Relaxed structures from a DFT study of randomly placed Os atoms on Al sites in Os2Al3 (I4/mmm); 6.0 per 100 lattice sites, or 10% of the Al sites, begun with parallel moments

They can include metastable forms, forms that only their symmetry keeps from distorting, and reference structures, such as a clean host or a free molecule. Many lattices were held, and may come from another functional. Learned potentials proposed many of the starting structures, and made any amorphous part.

A periodic cell (108 Al and 92 Os atoms, net moment 4 μB), relaxed in PBEsol with the lattice free:
200
Lattice="6.186 12.3555 -0.0047 -12.3755 6.1795 0.0021 -0.0044 3.0857 14.3722" pbc="T T T"
Al -3.093 9.273 0.006
Al 3.084 9.276 0.028
Al -9.233 12.385 0.013
Al -3.075 12.357 0.022
Al 3.073 12.362 0.006
Al -6.191 18.523 0.02
Al -6.188 9.284 0.051
Al -6.185 12.341 0.061
Al -6.17 15.484 0.07
Os -4.646 4.626 1.417
Os -1.616 4.607 1.421
Os 1.569 4.593 1.415
Os -7.724 4.651 1.411
Os 1.514 7.696 1.429
Os -10.827 7.751 1.437
Os -1.537 1.608 1.508
Os -7.71 7.653 1.486
Os -4.671 7.666 1.508
Os -1.565 7.69 1.492
Os -7.767 10.795 1.548
Os -4.634 10.8 1.539
Os -1.549 10.796 1.54
Os 1.547 10.82 1.523
Os -1.509 13.95 1.5
Os 1.501 13.938 1.508
Os -4.572 17.019 1.548
Os 4.629 10.841 1.575
Os -7.724 13.931 1.568
Os -4.617 13.919 1.56
Al -0.028 6.067 2.687
Al -3.169 3.092 2.822
Al -3.145 6.159 2.811
Al -9.264 9.206 2.819
Al -6.184 9.235 2.809
Al -3.115 9.236 2.821
Al 3.03 9.218 2.83
Al 0.009 9.256 2.766
Al -6.174 12.349 2.805
Al -9.289 12.377 2.769
Al -3.066 12.366 2.807
Al -0.019 12.371 2.793
Al 3.073 12.412 2.79
Al -6.168 15.482 2.816
Al -3.023 15.464 2.806
Al -6.151 18.579 2.816
Os 0.048 3.124 2.949
Os -6.189 6.004 2.929
Al -9.291 6.252 2.857
Os -0.008 15.616 2.93
Os 1.362 7.524 4.211
Al -1.516 7.682 4.344
Al -7.716 10.826 4.331
Al 1.54 10.83 4.331
Al 4.596 10.815 4.29
Al -7.717 13.916 4.312
Al -4.62 13.918 4.333
Al -4.603 17.001 4.341
Al -1.583 4.6 4.397
Al 1.523 4.668 4.398
Al -7.646 7.656 4.405
Al -4.695 7.672 4.419
Os -10.902 7.868 4.392
Al -4.632 10.802 4.353
Al -1.547 10.793 4.353
Al -1.488 13.944 4.394
Al 1.464 13.94 4.4
Al 4.652 13.954 4.365
Al -4.691 4.639 4.521
Al -1.482 16.996 4.497
Os -3.082 9.242 5.619
Os 3.044 9.238 5.602
Os -9.293 12.379 5.637
Os -6.175 12.381 5.631
Os -3.077 12.383 5.627
Os 3.078 12.371 5.624
Os -6.189 15.465 5.612
Os -6.214 18.507 5.633
Os -3.118 3.084 5.693
Os -9.249 6.168 5.713
Os -3.073 6.165 5.666
Os 0.04 9.226 5.663
Os -9.2 9.301 5.686
Os -6.201 9.282 5.658
Os 0 12.314 5.68
Os -3.083 15.458 5.678
Os -0.057 3.168 5.803
Os -0.053 6.133 5.833
Os -0.006 15.428 5.829
Os -6.188 6.177 5.852
Os -10.829 7.722 7.032
Al -4.618 10.789 7.148
Al 4.581 10.777 7.106
Al -7.762 13.896 7.124
Al -7.707 7.722 7.25
Al -4.617 7.748 7.213
Al -1.598 7.745 7.205
Al 1.578 7.734 7.21
Al -10.797 10.816 7.226
Al -7.68 10.845 7.184
Al -1.588 10.802 7.181
Os 1.55 10.805 7.166
Os -4.641 13.924 7.166
Al -1.547 13.89 7.227
Al 1.544 13.904 7.231
Al 4.552 13.94 7.185
Al -4.611 16.955 7.165
Al -4.633 4.619 7.278
Al -1.648 4.623 7.284
Al -1.541 16.972 7.287
Os -6.172 18.591 8.481
Os -6.167 12.383 8.627
Os -6.233 15.445 8.605
Os -0.001 3.052 8.712
Os -3.118 6.173 8.748
Os 0.001 6.189 8.731
Os -9.303 9.248 8.669
Os -6.192 9.273 8.719
Os -3.094 9.284 8.736
Os 0.016 9.271 8.691
Os 3.142 9.31 8.731
Os 0.013 12.328 8.727
Os 3.106 12.311 8.683
Os -9.259 12.353 8.68
Os -3.096 12.383 8.687
Os -3.143 18.533 8.717
Os -6.194 6.168 8.783
Os -0.016 15.43 8.782
Os 3.096 15.421 8.782
Os -3.13 15.459 8.754
Al -1.554 4.632 10.011
Al -10.833 7.719 10.011
Al -7.751 7.716 10.023
Al -4.652 7.735 10.015
Al -1.584 7.725 9.981
Al 1.606 7.747 9.969
Al -10.823 10.795 9.972
Al -7.73 10.803 9.96
Al -4.653 10.833 9.956
Al -1.547 10.813 10.011
Al 1.547 10.805 10.023
Al -7.726 13.892 9.961
Al -4.669 13.926 9.964
Al -1.565 13.904 10.031
Al 1.55 13.873 10.035
Al 4.666 13.851 10.01
Al -4.729 17.016 9.986
Al -4.655 4.607 10.053
Al -1.549 16.994 10.061
Os -7.5 17.152 10.089
Os 0.03 6.221 11.428
Os -6.198 12.394 11.395
Al -3.132 6.166 11.532
Al -0.001 9.233 11.53
Al -6.189 9.275 11.538
Al -3.125 9.285 11.549
Al 3.206 9.362 11.532
Al -9.254 12.339 11.496
Al -3.131 12.369 11.539
Al -0.01 3.084 11.562
Al -6.189 6.183 11.556
Al -9.276 9.269 11.57
Al 3.17 12.309 11.596
Al -0.015 12.358 11.558
Al -0.01 15.423 11.58
Al 3.099 15.425 11.571
Al -6.251 15.464 11.622
Al -3.125 15.464 11.574
Al -3.125 18.521 11.574
Al -6.217 18.526 11.73
Os -1.516 4.676 12.84
Os -7.754 7.735 12.829
Os -4.622 7.737 12.833
Os 1.591 7.722 12.843
Os -10.831 10.845 12.834
Os -7.719 10.849 12.85
Os -1.548 10.784 12.821
Os 1.538 10.78 12.829
Os -1.593 13.883 12.836
Os 1.563 13.854 12.824
Os -1.565 16.981 12.842
Os 1.555 16.965 12.844
Os -4.656 20.097 12.843
Os -1.553 7.705 12.852
Os -4.666 10.863 12.858
Os -7.746 13.872 12.864
Os -4.692 13.897 12.869
Os 4.632 13.928 12.91
Os -4.665 16.967 12.909
Os -7.734 16.99 13.01
Al -3.128 6.127 14.329
Al -6.198 6.169 14.29
Al -9.291 9.268 14.34
Al -6.187 9.264 14.296
Al -3.124 9.314 14.338
Os -0.009 9.25 14.333
Al -0.024 12.384 14.345
Al -3.115 18.508 14.34
Al 0.006 6.176 14.365
Al -9.245 12.333 14.363
Al -0.015 15.418 14.352
